Computed values

| crystal | system | functional | remark | result |
|---|---|---|---|---|
| C-type Y2O3 | Ti at the Y position, charge 0, spin 1/2, on the Y site with 6 O at a mean 2.28 Å, about S6 symmetry, nucleus: O with 1 Ti at 2.15 Å and 3 Y at 2.28 to 2.32 Å, 2.15 Å from the atom with the most spin, mean of 6 alike | HSE | - | ¹⁷O HFC principal value A_ii (lowest in magnitude) -2.17 MHz; principal component of A(¹⁷O) with the second-largest magnitude 3.62 MHz; largest-magnitude principal value of the ¹⁷O hyperfine tensor 3.72 MHz; core spin-polarisation contribution to A_iso(¹⁷O) 0.18 MHz |
| Si2N2O | knocked-on silicon atom, sinoite structure, c < b < a, PKA with 3 N and 1 O nearest neighbours, 200 atoms at 0 K, launch direction about 3° from a bond, pointing toward that neighbour, 3° from the closest bond, 97° from c, closest pass 0.1 Å to the O atom 1.6 Å ahead, a single trajectory at a recoil energy of 32.6 eV | PBEsol on r²SCAN geometries | not checked against measurements | total formation energy of the relaxed residual defects 6.72 eV |